First-principles data

- silicon (Si) (space group Fd-3m), interstitial Al at a vacancy Frank partial dislocation, Burgers vector 1/3⟨111⟩, line along ⟨110⟩, fault plane (111), core structure: 5/7 ring, with every atom fourfold, one defect per 15.4 Å of line: dielectric-dependent r2SCAN hybrid on r2SCAN geometries (remark: the same calculation in r2SCAN missed its lab check) defect–dislocation interaction energy at E_F = E_g/2 above the VBM, attraction counted as positive, charge 0 at the core and +1 in bulk 1.67 eV
- GaN (space group P63mc), Mn on Ga's site at the threading screw (c-type) dislocation, Burgers vector [0001], line along [0001], lowest core structure found, one defect per 10.4 Å of line: HSE06 on r2SCAN geometries (remark: the same calculation in r2SCAN missed its lab check in Si) binding energy to the dislocation (positive = attractive) at a Fermi level 1.36 eV above the VBM 2.01 eV, binding energy to the dislocation (positive = attractive) at a Fermi level 3.07 eV above the VBM 1.05 eV